According to r2SCAN+rVV10, As(0001)/1L-α-In$_2$Se$_3$ (octahedral In down) has a unrelaxed work of separation of 0.273 J/m², a spacing of 3.25 Å, a work function of the contact of 4.727 eV and a change of vacuum level on adding the sheet of -0.829 eV.
According to r2SCAN+rVV10, CuInS$_2$(110) on a HfGeTe$_4$(010) substrate has a work of separation of 0.33 J/m², a shortest distance across of 3.02 Å and an interface dipole of 0.55 eV.
At the HSE06 hybrid DFT level, the Si$_{0.5}$Ge$_{0.5}$/Si(001) heterojunction with Bi on an interfacial Ge or Si site (at a coverage of 1.69 × 10¹⁴ atoms cm⁻²) (remark: the alloy is an ordered stand-in) shows a segregation energy (from the interior of Si) of -0.01 eV, a segregation energy (from the interior of Si0.5Ge0.5) of -0.04 eV and a partition energy (inside Si0.5Ge0.5 less inside Si) of 0.03 eV.
According to r2SCAN with HSE06 band edges, TiAl on an AlN(0001) substrate (remark: this method failed its lab check) has an electron barrier of 3.07 eV and a hole barrier of 2.54 eV.
According to r2SCAN+rVV10, I4/m Zr5Te4(110) on Cmcm YGe3(021) has a work of separation of 1.07 J/m², a shortest distance across of 2.57 Å and a contact potential of -0.91 eV.
At the r2SCAN meta-GGA level, W$_3$Pt on SiO$_2$ (remark: a learned potential made the glass) shows an effective work function of 4.302 eV, a work function of the parted electrode of 4.493 eV and a unrelaxed work of separation of 1.222 J/m².
At the r2SCAN+rVV10 level, NiSi$_2$(111) on an In(101) substrate shows a work of separation of 1.42 J/m², a shortest distance across of 2.70 Å and a contact potential of 0.71 eV.
According to r2SCAN+rVV10, RuO$_2$(100) on a La$_3$TaO$_7$(001) substrate (remark: this method failed a lab check: work of separation) has a work of separation of 1.38 J/m².
According to r2SCAN meta-GGA, LaIr$_5$ on an InGaP$_2$(001) substrate has an interface energy of -0.83 J/m².
According to r2SCAN+rVV10, Ti$_3$SiC$_2$(0001) on a hexagonal CdS(10-10) substrate has a shortest distance across of 2.43 Å and an interface dipole of -0.26 eV.
At the r2SCAN+rVV10 with HSE06 band edges level, cubic ZrO$_2$(110) deposited on trigonal GeO$_2$(10-10) shows a valence offset (film less substrate) of 1.09 eV and a conduction offset (film less substrate) of 0.65 eV.
According to r2SCAN+rVV10, hexagonal CdS(10-10) on a CuInO$_2$(01-12) substrate has a work of separation of 0.65 J/m², a shortest distance across of 2.32 Å and an interface dipole of 0.38 eV.
According to r2SCAN+rVV10, Cmcm TaB(010) on P4mm PbTiO3(100) has a shortest distance across of 2.00 Å and an interface dipole of 0.94 eV.
At the r2SCAN+rVV10 with HSE06 band edges level, P4/mcc NbTe4(100) on P2/c YTaO4(11-1) (remark: this method failed a lab check: a barrier's change between two metals on one substrate) shows an electron barrier of 1.92 eV and a hole barrier of 3.71 eV.
According to r2SCAN+rVV10 with HSE06 band edges, LaYO$_3$(001) deposited on cubic ZrO$_2$(110) has a valence offset (film less substrate) of -0.38 eV and a conduction offset (film less substrate) of 0.98 eV.
According to r2SCAN+rVV10 with HSE06 band edges, Ti(10-10) on BaSiO$_3$(001) (remark: this method failed a lab check: a barrier's change between two metals on one substrate) has an electron barrier of 0.34 eV and a hole barrier of 6.12 eV.
According to HSE06 + SOC, GaN/Al$_{0.5}$Ga$_{0.5}$N on Al$_{0.25}$Ga$_{0.75}$N(0001) has an electron barrier from the first layer into the second of 0.572 eV, a calculated first layer's gap of 3.259 eV and a calculated second layer's gap of 4.231 eV.
At the r2SCAN with HSE06 band edges level, PdGa on a Ga$_2$AsP(110) substrate (remark: this method failed its lab check) shows an electron barrier of 1.25 eV and a hole barrier of 0.56 eV.
According to r2SCAN+rVV10, Cd(0001) on an Al-ended 211 MAX-structured Ta$_2$AlC(0001) substrate has a work of separation of 1.80 J/m², a work of adhesion (at most twice the metal's surface energy) of 0.92 J/m², a contact angle of 0 degrees and a spacing of 2.50 Å.
At the r2SCAN+rVV10 level, Pd(111) on a TaN(11−20) (ε-TaN type) substrate shows a spacing of 1.94 Å.
According to r2SCAN+rVV10, Ru(0001) on a Ta$_2$Te$_3$(20-1) substrate has a work of separation of 1.51 J/m², a shortest distance across of 2.59 Å and a contact potential of 0.37 eV.
At the r2SCAN+rVV10 level, HfSe$_3$(001) on a CaHCl(001) substrate shows a work of separation of 0.22 J/m², a shortest distance across of 3.47 Å and an interface dipole of -0.09 eV.
According to r2SCAN with HSE06 band edges, TaPd$_2$ on a GaAs(110) substrate (remark: this method failed its lab check) has an electron barrier of 0.57 eV and a hole barrier of 0.65 eV.
At the r2SCAN meta-GGA level, crystalline Cu$_3$Ru on Al$_2$O$_3$, with 2 interfacial O atoms per nm² (remark: a learned potential made the glass; this method failed its lab check) shows an effective work function of 5.330 eV.